{"formula": "monoclinic NiCu", "sg": "#12", "case": "(1 0 0) slab, 9.9 Å thick film", "xc": "PBEsol", "surface energy [J/m2]": 2.34}
{"formula": "orthorhombic Zn2SiO4", "sg": "#55", "case": "(0 1 0) slab, 9.4 Å thick film", "xc": "PBE", "ionization potential [eV]": 5.71}
{"formula": "orthorhombic Cd2SSe", "sg": "#31", "xc": "r2SCAN", "bulk modulus [GPa]": 56}
{"formula": "monoclinic Zn2Sn2AsP3", "sg": "#5", "xc": "MACE-MPA-0+D3(BJ) (machine-learned potential)", "shear modulus (Hill average) [GPa]": 31.85, "Young's modulus (Hill average) [GPa]": 83.98, "highest zone-centre vibration of the computed cell [cm⁻¹]": 335.7, "energy of mixing from ZnSnAs2 and ZnSnP2 in the I-42d structure [meV/atom]": 1.977, "Poisson's ratio (Hill average)": 0.319, "longitudinal speed of sound in a polycrystal [km/s]": 4.993}
{"formula": "rhombohedral CdZnSn2O6", "sg": "#146", "xc": "SevenNet-0 (machine-learned potential)", "shear modulus (Hill average) [GPa]": 34.05, "Young's modulus (Hill average) [GPa]": 94.07, "elastic constant C11 [GPa]": 239.3, "elastic constant C12 [GPa]": 129.5, "elastic constant C13 [GPa]": 84.78, "elastic constant C33 [GPa]": 158.6}
{"formula": "tetragonal Fe2CoNi", "sg": "#123", "xc": "MEAM (force field)", "volume [Å³/atom]": 11.6}
{"formula": "B4 MgO", "case": "(10-10) slab, 14.3 Å thick film", "xc": "HSE03", "electron affinity [eV]": 2.26, "experimental value": "MgO (rocksalt, Fm-3m): electron affinity 0.85 eV (300 K)"}
{"formula": "Fe5Co", "sg": "Cmmm", "xc": "MACE-MPA-0 (machine-learned potential)", "volume [Å³/atom]": 11.8}